Computed values

Task: estimate the Boltzmann equation in PET-MAD, on a structure that the potential relaxed and DFT didn't result for BaMgPt₂O₆ (barium magnesium platinum oxide) in Cmcm (temperature: 300).
Answer: isotropic average of the lattice thermal conductivity κl at room temperature from MLP-based BTE calculations 11.85 W/(m·K), lattice thermal conductivity along the most conductive direction at room temperature from the Boltzmann transport equation with a machine-learned potential 16.35 W/(m·K), Boltzmann-transport lattice thermal conductivity κl along the poorest-conducting direction at room temperature from a machine-learned force field 4.18 W/(m·K), anisotropy factor κ_lat(max)/κ_lat(min) at room temperature from the BTE with MLIP force constants 3.92, Tr(κL)/3 of the isotope-pure crystal at room temperature from the phonon Boltzmann equation with an ML interatomic potential 12.03 W/(m·K) and MLIP-BTE average phonon linewidth normalized by frequency at room temperature 0.98 %

Task: estimate the Boltzmann equation in PET-MAD, on a structure that the potential relaxed and DFT didn't result for ThPtSn in F-43m (temperature: 300).
Answer: isotropic average of the lattice thermal conductivity κl at room temperature from MLP-based BTE calculations 3.34 W/(m·K), lattice thermal conductivity along the most conductive direction at room temperature from the Boltzmann transport equation with a machine-learned potential 3.34 W/(m·K), Boltzmann-transport lattice thermal conductivity κl along the poorest-conducting direction at room temperature from a machine-learned force field 3.34 W/(m·K), anisotropy factor κ_lat(max)/κ_lat(min) at room temperature from the BTE with MLIP force constants 1.00, Tr(κL)/3 of the isotope-pure crystal at room temperature from the phonon Boltzmann equation with an ML interatomic potential 3.38 W/(m·K) and MLIP-BTE average phonon linewidth normalized by frequency at room temperature 1.30 %

Task: estimate the Boltzmann equation in PET-MAD, on a structure that the potential relaxed and DFT didn't result for LiCu5V2S8 in P-42m (temperature: 300).
Answer: isotropic average of the lattice thermal conductivity κl at room temperature from MLP-based BTE calculations 6.91 W/(m·K), lattice thermal conductivity along the most conductive direction at room temperature from the Boltzmann transport equation with a machine-learned potential 8.98 W/(m·K), Boltzmann-transport lattice thermal conductivity κl along the poorest-conducting direction at room temperature from a machine-learned force field 2.79 W/(m·K), anisotropy factor κ_lat(max)/κ_lat(min) at room temperature from the BTE with MLIP force constants 3.22, Tr(κL)/3 of the isotope-pure crystal at room temperature from the phonon Boltzmann equation with an ML interatomic potential 6.96 W/(m·K) and MLIP-BTE average phonon linewidth normalized by frequency at room temperature 1.93 %

Task: estimate the Boltzmann equation in PET-MAD, on a structure that the potential relaxed and DFT didn't result for Cs₂GeHg₂Te₆Zn in C2/c (temperature: 300).
Answer: isotropic average of the lattice thermal conductivity κl at room temperature from MLP-based BTE calculations 0.29 W/(m·K), lattice thermal conductivity along the most conductive direction at room temperature from the Boltzmann transport equation with a machine-learned potential 0.34 W/(m·K), Boltzmann-transport lattice thermal conductivity κl along the poorest-conducting direction at room temperature from a machine-learned force field 0.22 W/(m·K), anisotropy factor κ_lat(max)/κ_lat(min) at room temperature from the BTE with MLIP force constants 1.54, Tr(κL)/3 of the isotope-pure crystal at room temperature from the phonon Boltzmann equation with an ML interatomic potential 0.30 W/(m·K) and MLIP-BTE average phonon linewidth normalized by frequency at room temperature 5.60 %

Q: What does Boltzmann equation in PET-OMAD, on a structure that the potential relaxed and DFT didn't give for WTe₂ (tungsten telluride) in P6₃/mmc (temperature: 300, grain: 50)?
A: The isotropic average of the lattice thermal conductivity κl at room temperature from MLP-based BTE calculations is 20.97 W/(m·K), the lattice thermal conductivity along the most conductive direction at room temperature from the Boltzmann transport equation with a machine-learned potential is 30.79 W/(m·K), the Boltzmann-transport lattice thermal conductivity κl along the poorest-conducting direction at room temperature from a machine-learned force field is 1.33 W/(m·K), the anisotropy factor κ_lat(max)/κ_lat(min) at room temperature from the BTE with MLIP force constants is 23.24, the Tr(κL)/3 of the isotope-pure crystal at room temperature from the phonon Boltzmann equation with an ML interatomic potential is 21.87 W/(m·K) and the MLIP-BTE average phonon linewidth normalized by frequency at room temperature is 0.33 %.

Task: estimate the Boltzmann equation in PET-MAD, on a structure that the potential relaxed and DFT didn't result for K3CuO3 in P21/c (temperature: 300).
Answer: isotropic average of the lattice thermal conductivity κl at room temperature from MLP-based BTE calculations 1.19 W/(m·K), lattice thermal conductivity along the most conductive direction at room temperature from the Boltzmann transport equation with a machine-learned potential 1.41 W/(m·K), Boltzmann-transport lattice thermal conductivity κl along the poorest-conducting direction at room temperature from a machine-learned force field 0.93 W/(m·K), anisotropy factor κ_lat(max)/κ_lat(min) at room temperature from the BTE with MLIP force constants 1.53, Tr(κL)/3 of the isotope-pure crystal at room temperature from the phonon Boltzmann equation with an ML interatomic potential 1.19 W/(m·K) and MLIP-BTE average phonon linewidth normalized by frequency at room temperature 5.24 %

Q: What does Boltzmann equation in PET-MAD, on a structure that the potential relaxed and DFT didn't give for CuPd₄O₅ (copper palladium oxide) in Ama2 (temperature: 300)?
A: The isotropic average of the lattice thermal conductivity κl at room temperature from MLP-based BTE calculations is 33.24 W/(m·K), the lattice thermal conductivity along the most conductive direction at room temperature from the Boltzmann transport equation with a machine-learned potential is 35.78 W/(m·K), the Boltzmann-transport lattice thermal conductivity κl along the poorest-conducting direction at room temperature from a machine-learned force field is 29.00 W/(m·K), the anisotropy factor κ_lat(max)/κ_lat(min) at room temperature from the BTE with MLIP force constants is 1.23, the Tr(κL)/3 of the isotope-pure crystal at room temperature from the phonon Boltzmann equation with an ML interatomic potential is 35.43 W/(m·K) and the MLIP-BTE average phonon linewidth normalized by frequency at room temperature is 0.60 %.

Task: estimate the Boltzmann equation in PET-OMat, on a structure that the potential relaxed and DFT didn't result for NiO₃Te in Pnma (temperature: 300).
Answer: isotropic average of the lattice thermal conductivity κl at room temperature from MLP-based BTE calculations 3.63 W/(m·K), lattice thermal conductivity along the most conductive direction at room temperature from the Boltzmann transport equation with a machine-learned potential 3.85 W/(m·K), Boltzmann-transport lattice thermal conductivity κl along the poorest-conducting direction at room temperature from a machine-learned force field 3.39 W/(m·K), anisotropy factor κ_lat(max)/κ_lat(min) at room temperature from the BTE with MLIP force constants 1.14, Tr(κL)/3 of the isotope-pure crystal at room temperature from the phonon Boltzmann equation with an ML interatomic potential 3.66 W/(m·K) and MLIP-BTE average phonon linewidth normalized by frequency at room temperature 2.78 %

Task: estimate the Boltzmann equation in PET-OMAD, on a structure that the potential relaxed and DFT didn't result for Be2GaGeON3 in Pmn21 (temperature: 300, grain: 20).
Answer: isotropic average of the lattice thermal conductivity κl at room temperature from MLP-based BTE calculations 11.70 W/(m·K), lattice thermal conductivity along the most conductive direction at room temperature from the Boltzmann transport equation with a machine-learned potential 14.47 W/(m·K), Boltzmann-transport lattice thermal conductivity κl along the poorest-conducting direction at room temperature from a machine-learned force field 9.58 W/(m·K), anisotropy factor κ_lat(max)/κ_lat(min) at room temperature from the BTE with MLIP force constants 1.51, Tr(κL)/3 of the isotope-pure crystal at room temperature from the phonon Boltzmann equation with an ML interatomic potential 11.95 W/(m·K) and MLIP-BTE average phonon linewidth normalized by frequency at room temperature 1.62 %

Task: estimate the Boltzmann equation in PET-MAD, on a structure that the potential relaxed and DFT didn't result for Al₅BiAs₄ (aluminum bismuth arsenide) in I-4m2 (temperature: 300).
Answer: isotropic average of the lattice thermal conductivity κl at room temperature from MLP-based BTE calculations 26.06 W/(m·K), lattice thermal conductivity along the most conductive direction at room temperature from the Boltzmann transport equation with a machine-learned potential 31.49 W/(m·K), Boltzmann-transport lattice thermal conductivity κl along the poorest-conducting direction at room temperature from a machine-learned force field 15.20 W/(m·K), anisotropy factor κ_lat(max)/κ_lat(min) at room temperature from the BTE with MLIP force constants 2.07, Tr(κL)/3 of the isotope-pure crystal at room temperature from the phonon Boltzmann equation with an ML interatomic potential 26.06 W/(m·K) and MLIP-BTE average phonon linewidth normalized by frequency at room temperature 0.36 %

Q: What does Boltzmann equation in PET-MAD, on a structure that the potential relaxed and DFT didn't give for Al₄As₄SeZn in R3m (temperature: 300)?
A: The isotropic average of the lattice thermal conductivity κl at room temperature from MLP-based BTE calculations is 23.71 W/(m·K), the lattice thermal conductivity along the most conductive direction at room temperature from the Boltzmann transport equation with a machine-learned potential is 27.20 W/(m·K), the Boltzmann-transport lattice thermal conductivity κl along the poorest-conducting direction at room temperature from a machine-learned force field is 16.74 W/(m·K), the anisotropy factor κ_lat(max)/κ_lat(min) at room temperature from the BTE with MLIP force constants is 1.63, the Tr(κL)/3 of the isotope-pure crystal at room temperature from the phonon Boltzmann equation with an ML interatomic potential is 24.14 W/(m·K) and the MLIP-BTE average phonon linewidth normalized by frequency at room temperature is 0.58 %.

Task: estimate the Boltzmann equation in PET-MAD, on a structure that the potential relaxed and DFT didn't result for PtPo7O16 in C2 (temperature: 300).
Answer: isotropic average of the lattice thermal conductivity κl at room temperature from MLP-based BTE calculations 1.70 W/(m·K), lattice thermal conductivity along the most conductive direction at room temperature from the Boltzmann transport equation with a machine-learned potential 1.87 W/(m·K), Boltzmann-transport lattice thermal conductivity κl along the poorest-conducting direction at room temperature from a machine-learned force field 1.61 W/(m·K), anisotropy factor κ_lat(max)/κ_lat(min) at room temperature from the BTE with MLIP force constants 1.16, Tr(κL)/3 of the isotope-pure crystal at room temperature from the phonon Boltzmann equation with an ML interatomic potential 1.70 W/(m·K) and MLIP-BTE average phonon linewidth normalized by frequency at room temperature 3.25 %